GaCu7 in Fm-3m, no. 225; GFN1-xTB (tight binding); incompressibility: 69 GPa
Ti6AgGa in P-6m2; PBEsol; incompressibility: 126 GPa
Sn3TiTe8 in P2/m, no. 10; rVV10; incompressibility: 37 GPa
AgRaSF in P4/nmm, no. 129; PBEsol; incompressibility: 59 GPa
WVP2 in Imm2, no. 44; PBEsol; incompressibility: 226 GPa
ZnCd3SeTe3 in Cm, no. 8; MACE-MPA-0 (machine-learned potential); incompressibility: 38 GPa
Co2VNbSb2 in P-4m2, no. 115; MACE-MPA-0 (machine-learned potential); incompressibility: 151 GPa
Ga2Ir2La in I4/mmm, no. 139; PBEsol; incompressibility: 135 GPa
Au4ZrMg3 in Im-3m, no. 229; PBEsol; incompressibility: 108 GPa
NiNbB4 in Cmmm, no. 65; PBEsol; incompressibility: 277 GPa
InAlS2 in R-3m, no. 166; PBEsol; incompressibility: 63 GPa
Mg2Si2PSb3 in C2, no. 5; PBEsol; incompressibility: 52 GPa